| Formula | Symmetry | Theory | Volume [Å3/atom] |
|---|---|---|---|
| tin magnesium zinc oxide Sn<sub>4</sub>MgZnO<sub>6</sub> | Pm, no. 6 | r²SCAN | 19.1 |